CsLaSe2 (space group P-3m1) was studied in PBEsol, where its elastic Debye temperature equals 182.4 K.

Within r2SCAN, tetragonal CdMgP4Si2 (space group I-4) is found to have an elastic Debye temperature of 434.3 K.